At the LAK on r²SCAN geometries level, an O atom (bonded to 3 Ga at 1.84 to 2.03 Å) in non-crystalline In-Ga oxide of metal composition In:Ga = 1:2 (pristine structure from quench run 1) (remark: such values missed their lab check; a learned potential made the glass) shows a quadrupole coupling C_Q of ¹⁷O of 5.76 MHz.

According to ωB97M-V//ωB97X-D3(BJ), gaseous MnH(CO) (name: carbonylhydridomanganese) has a Mn 3d share of the orbital emptied by vertical ionization of 44 %, a C 2p share of the orbital emptied by vertical ionization of 34 %, a O 2p share of the orbital emptied by vertical ionization of 18 %, a share of the orbital emptied by vertical ionization that lies outside the free atoms' occupied shells of 5 % and a root-mean-square radius of the orbital emptied by vertical ionization of 1.5 Å.

According to DFT-r2SCAN, Nb2SnC MAX phase (P63/mmc) (remark: not checked against measurements) has a share of the projected density of states at the Fermi level (Nb s orbitals) of 1 %, a share of the projected density of states at the Fermi level (Nb p orbitals) of 1 %, a share of the projected density of states at the Fermi level (Nb d orbitals) of 77 %, a share of the projected density of states at the Fermi level (Sn s orbitals) of 3 %, a share of the projected density of states at the Fermi level (Sn p orbitals) of 12 % and a share of the projected density of states at the Fermi level (Sn d orbitals) of 1 %.

According to DFT-r2SCAN, the V_C–B complex in TiC (No. 225) (boron with 6 Ti in its first coordination shell) has a vibrational energy ħω of B in the fixed host (lowest of three modes) of 76 meV, a vibrational energy ħω of B in the fixed host (middle of three modes) of 76 meV and a vibrational energy ħω of B in the fixed host (highest of three modes) of 76 meV.

According to rev-vdW-DF2, an antiparallel bilayer of SnS2 on GaS midway between AbbA BaC and AbbA CbA stacking (sites lettered from the bottom, anions in capitals, strained to a common lattice) (remark: not checked against measurements) has an electrostatic potential step (vacuum above minus below) of -50.4 mV.

At the r²SCAN+rVV10 level, the reaction RuCp2 → C10H9Ru* + H* (by C-H scission; RuCp2 = bis(cyclopentadienyl)ruthenium) on NiAl(110) (clean surface) (A = 0.92 nm² per cell) (remark: not checked against measurements) shows a reaction energy (from the separated reactants to the adsorbed products, with the surface annealed) of -0.63 eV.

At the harmonic transition-state theory on rev-vdW-DF2 level, the reaction Cu(cod)* + O* → Cu(cyclo[CH2CH2CHCHCH2CHCHCH])* + OH* on Cu(111) (cod: 1,5-cyclooctadiene) (remark: this method missed its lab check on barriers) shows a log10 of the backward rate constant in s⁻¹ (300 °C, per site at unit coverages) of 10.0.

According to DFT-PBEsol, Ti-doped polar orthorhombic HfO2 (Pca2₁) with Ti on 3.12% of cation sites (relaxed lattice parameters and positions (zero stress), one Hf31TiO64 SQS, no configurational averaging) (remark: not checked against measurements) has a mean optical permittivity of 5.21.